Simulation summary

HSE12 run on C14 Laves phase KAg₂, La atom occupying a K lattice site, sublattice concentration 1/12 finished: DOS near EF (about ±0.4 eV) = 0.281 states/eV per atom
hybrid DFT (HSE06) run on Sn₃Ge₃Si₈ in P1, no. 1, neutral Sn self-interstitial, 42-atom host supercell finished: DOS near EF (about ±0.4 eV) = 0.064 states/eV per atom
r2SCAN+rVV10 run on TiAgAl₅ in Cm, no. 8 finished: DOS near EF (about ±0.4 eV) = 0.437 states/eV per atom
DFT (r2SCAN) run on Au₃In₄Sb₂ in P3m1, no. 156 finished: DOS near EF (about ±0.4 eV) = 0.328 states/eV per atom
hybrid DFT (HSE06) run on YbRh₂Si₂ in I4/mmm, no. 139, neutral Si antisite on the Rh site, 25-atom host supercell finished: DOS near EF (about ±0.4 eV) = 0.360 states/eV per atom
DFT (PBEsol) run on fluorite-type PtAl2 in Fm-3m, Zn substituting for Pt, 6.25% Zn finished: DOS near EF (about ±0.4 eV) = 0.372 states/eV per atom
DFT (PBEsol) run on Ca₂Rh in I4/mcm, no. 140, neutral vacancy on the Rh sublattice, 24-atom host supercell finished: DOS near EF (about ±0.4 eV) = 0.578 states/eV per atom
DFT (r2SCAN) run on Sc₃Ru₂Au in P4/mmm, no. 123 finished: DOS near EF (about ±0.4 eV) = 0.402 states/eV per atom